Simulation summary

| Compound | Case | Functional | Remark | Result |
|---|---|---|---|---|
| gaseous IF6 | name: iodine hexafluoride | binary-encounter-Bethe (BEB) theory on Hartree-Fock orbitals with an ωB97M-V threshold | not checked against measurements; its ionization threshold is unsure | total electron-impact ionization cross section at 12 eV 0.0228 Å²; total electron-impact ionization cross section at 15 eV 0.104 Å²; total electron-impact ionization cross section at 20 eV 0.374 Å²; total electron-impact ionization cross section at 30 eV 2.78 Å²; total electron-impact ionization cross section at 50 eV 5.97 Å²; total electron-impact ionization cross section at 70 eV 7.52 Å² |
| amorphous InGaZnO_x (In/Ga/Zn molar ratio 1/1/4) | Zn atom (bonded to 4 O; 2.63 Å from the defect) at interstitial H (charge -1; as H on metal; nearest metals Zn at 1.6 Å, Zn at 1.9 Å, Zn at 2.6 Å, Zn at 2.8 Å and Zn at 2.9 Å) | r2SCAN | not checked against measurements; a learned potential made the glass; usually not the lowest form at this charge; includes a lasting rearrangement of the glass; without the cell's charged background, about 0.2 eV higher per unit of positive charge; with the core hole its sign may differ | initial-state Zn 1s binding-energy shift (relative to its element's mean in the defect-free film) 0.74 eV; initial-state Zn 1s binding-energy shift (relative to the same atom without the defect) 0.39 eV |
| Ru(dmbd)(CO) adsorbed on Ru(10-11) | dmbd: 2,3-dimethylbutadiene | rev-vdW-DF2 | this method missed its lab check | formation energy (against Ru(s), CH4(g), H2O(g) and H2(g)) 4.59 eV |
| amorphous HfO2 surface bearing 6.7 OH groups per nm² | reaction APTES → C9H22NO3Si* + H* (by N-H scission; APTES = (3-aminopropyl)triethoxysilane), 1.19 nm² cell, gas at 10 Pa | transition-state theory on HSE06-D3(BJ)//r²SCAN+rVV10 | r2SCAN+rVV10 missed its lab check on sticking probabilities; a higher saddle may lie on the way; an unconfirmed saddle; one patch of a glass that a learned potential made; with estimated vibrations | log10 of the rate constant of the reaction from the adsorbed state in s⁻¹ (250 °C) -0.7 |
| lone Ag atom on a substrate-free pristine hexagonal bilayer SiO2 membrane | - | r²SCAN+rVV10 | not checked against measurements | barrier to pass through the sheet from where it lands 0.50 eV; barrier to pass through the sheet from its deepest site 0.69 eV |
| a-Si3N4 with 4.3 NH2/nm² and 4.3 NH/nm² | reaction [C2H3O2]* + Ru(dmpd)2 → dmpd* + [C2H3O2]Ru(dmpd) (Ru(dmpd)2 = bis(2,4-dimethylpentadienyl)ruthenium) at a full inhibitor layer of acetic acid (bound by AcOH + NH2* → C2H3O2* + NH3; 4.3 per nm²), less one molecule per cell,, 1.16 nm² cell | HSE06-D3(BJ)//r²SCAN+rVV10 | not checked against measurements; from a constrained structure, not a true saddle; its edge-sharing tetrahedra may be unusually reactive; one patch of a glass that a learned potential made; the slab has a lower form | transition-state energy (relative to the separated reactants) 3.86 eV; activation barrier (from the adsorbed state) 4.73 eV |
| a-InGaZnO4 at a low density of 5.24 g/cm³ | In atom (bonded to 4 O; 3.17 Å from the defect) at an O vacancy holding one H (charge -1; as H on metal; the missing O was bonded to 1 In, 2 Ga and 1 Zn; nearest metals Zn at 1.6 Å, In at 2.0 Å, Ga at 2.3 Å, In at 3.2 Å and Ga at 3.4 Å) | r2SCAN | not checked against measurements; a learned potential made the glass; it may ionize in a larger cell; metals trap two of the electrons, and in HSE06 such forms are almost never as stable as charge +1; without the cell's charged background, about 0.2 eV higher per unit of positive charge; with the core hole its sign may differ | initial-state In 1s binding-energy shift (relative to its element's mean in the defect-free film) 0.34 eV; initial-state In 1s binding-energy shift (relative to the same atom without the defect) 0.17 eV |
| gaseous GeMe(SiH3) | name: methyl(silyl)germanium | B2GP-PLYP-D3(BJ)//ωB97X-D3(BJ) | not checked against measurements | vertical ionization energy 8.18 eV; adiabatic ionization energy 7.62 eV; vertical electron affinity 1.10 eV; adiabatic electron affinity 1.26 eV; anion vertical detachment energy 1.35 eV |
| the aqueous conversion of [Ni(H2PO4)2(H2O)4] (octahedral, triplet, ligand bound by 2 phosphoryl O, protonated at phosphoryl O ×4) to [Ni(H2PO4)2(H2O)3] (octahedral, triplet, ligand bound by 3 phosphoryl O, protonated at phosphoryl O ×4) | balanced by liquid water; ligand, in any protonation state: phosphate | LC-ωPBE-D3(BJ)/SMD//B3LYP-D4 with no outer waters | not checked against measurements | standard Gibbs energy change at 25 °C 15.1 kJ/mol |
| antiparallel bilayer of CdI2-type PbCl2 on InSe in AbbA CbA stacking | sites lettered from the bottom, anions in capitals, strained to a common lattice | HSE06-D3(BJ) on r²SCAN+rVV10 geometries | not checked against measurements; sensitive to the layer spacing, which this method didn't relax | energy relative to AbbA BaC stacking -1.60 meV per unit cell |
| (110)-cut slab of B1-GaN (Fm-3m) with 16 cationic layers and vacuum on both sides | bare | r²SCAN+rVV10 | not checked against measurements | polar displacement of the cations relative to the anions in the film's middle (in-plane magnitude) 0.038 Å; polar displacement of the cations relative to the anions in the film's middle (out-of-plane magnitude) 0.000 Å |
| gas-phase Zr–Cl bond cleavage in ZrCl⁻ yielding Zr⁻ + Cl | - | ωB97M-V//ωB97X-D3(BJ) | not checked against measurements; an atom's spin-orbit lowering may be too small | dissociation energy at 0 K 5.48 eV |